Computed values

Q: What does HSE06 hybrid DFT give for zirconium at the hafnium position paired with scandium at the hafnium position in o-HfO$_{2}$ in Pca2$_{1}$, #29?
A: The E$_{b}$ for $\mathrm{Sc_{Hf}}$ (q = 0) + $\mathrm{Zr_{Hf}}$ (q = 0) → ($\mathrm{Sc_{Hf}}$-$\mathrm{Zr_{Hf}}$) (q = 0) (isolated defects minus complex) is 0.01 eV and the E$_{b}$ for $\mathrm{Sc_{Hf}}$ (q = -1) + $\mathrm{Zr_{Hf}}$ (q = 0) → ($\mathrm{Sc_{Hf}}$-$\mathrm{Zr_{Hf}}$) (q = -1) (isolated defects minus complex) is 0.02 eV.